Simulation summary

crystal & space group & system & method & remark & result \\
\hline
hexagonal NbSi2 & P6222, #180 & 1/3[2-1-10](01-10) slip, d = 0.66 Å between the atomic planes on either side of the cut & DFT-r2SCAN & - & length of the slip vector, b 4.794 angstrom \\
amorphous SiO2 of ordinary density, built by bond switching & - & one NH3 molecule, at one cell's bottleneck, in a ring of 7 Si and 7 O atoms, centred 1.94 Å from the nearest atom of the undisturbed glass, closest contact H to O 1.79 Å & transition-state theory on r2SCAN+rVV10 & not checked against measurements; the glass is a bond-switching model; may hold only below about 10^1 Pa; uncertain by an order of magnitude or more; a real film may be far more permeable & base-10 logarithm of the gas permeability of that cell in mol/(m·s·Pa) at 25 °C in the dilute limit -23.0 \\
reaction B2* → 2 B* on Si-terminated TaSi2(10-12) & - & - & rev-vdW-DF2 & the surface itself rearranges; a lower path, on which other bonds change too, may exist & d(B–B) at the saddle point for the bond being cleaved 2.44 angstrom; abs(ν_imag) at the TS, rigid slab 27 cm⁻¹; q_Bader(ads) at the TS -2.32 e; change in forward activation energy on including zero-point energy -0.04 eV \\
HfO2(-111) (monoclinic phase, bare surface) & - & reaction Hf(hfac)4* + 4 H* (on O) → Hf vacancy holding 4 H + Hf(hfac)4(g) at a top Hf atom (originally bonded to 6 O), simulation cell with a 1.31 nm² cross-section parallel to the surface & r2SCAN+rVV10 & not checked against measurements; a state may be metastable; crowded by its periodic images & desorption energy of the volatile etch product 3.81 eV \\